Calculations on ZrPdIn (space group Cmcm, #63) with MACE-MPA-0 (machine-learned potential) yield a V/N of 19.7 A^3/atom. With r2SCAN+rVV10, we obtain for CrMoIr8 (space group P4/m, #83) an E_form of -0.16 eV atom⁻¹.